Computed values

Task: estimate the r²SCAN result for Na3SbO4 (sodium orthoantimonate) (P2/c, monoclinic).
Answer: theoretical band gap 3.07 eV

Task: estimate the r2SCAN+U result for CrLa2O6Y (P21/c, monoclinic).
Answer: volume 13.5 Å³ per atom

Q: What does r2SCAN, of the electrons alone, at long wavelengths give for CaCl2 (calcium chloride) (Fm-3m, cubic)?
A: The refractive index is 1.723 and the birefringence is 0.000.
When CaCl2 (hydrophilite, Pnnm) is measured, the refractive index is 1.605 (at 589 nm).

Q: What does HSE06 give for MoNbO6Ra2 (Fm-3m, cubic)?
A: The volume is 14.1 Å³ per atom.

Task: estimate the r²SCAN result for Cu2CdSe6 (Pnnm).
Answer: density 6.13 g/cm³, energy above competing phases 37 meV/atom, cohesive energy 2.89 eV/atom and states at Fermi level 0.38 per eV per atom

Task: estimate the GGA-PBE result for PbFCl-type neodymium oxychloride (remark: 4f moments left out).
Answer: net moment 0.00 μB per atom

Task: estimate the r²SCAN result for B2 MnNi (Pm-3m).
Answer: density 7.57 g/cm³, energy above competing phases -66 meV/atom, cohesive energy 4.23 eV/atom and states at Fermi level 0.51 per eV per atom

Task: estimate the r²SCAN result for AlBr10K3Zr (R3m, rhombohedral).
Answer: energy of formation -1.72 eV per atom

Q: What does r²SCAN give for Ba3O9Tm4 (R3, rhombohedral) (remark: 4f moments left out)?
A: The net moment is 0.00 μB per atom.

Q: What does r2SCAN+rVV10 give for K4Li3As7Te7O42 (P3)?
A: The net moment is 0.00 μB per atom.

Q: What does rev-vdW-DF2 give for 1T-PtSe2 (P-3m1)?
A: The density is 9.49 g/cm³, the energy above competing phases is -91 meV/atom and the states at Fermi level is 0.25 per eV per atom.
When it is measured, the density is 9.53 g/cm³.

Task: estimate the r²SCAN result for Li5P3O4N4 (P1).
Answer: energy of formation -1.77 eV per atom